DFT results

Compound & Case & Method & Bader charge of one Ge atom 4.3 Å from the defect center [e] & Mean Bader charge on 2 Ge atoms at 4.9 Å from the defect centre [e] \\
\hline
diamond-cubic germanium & carbon–fluorine defect pair (C_Ge–Fᵢ), -1 charge state, lattice parameters fixed at experimental values & r²SCAN & 0.03 & -0.02 \\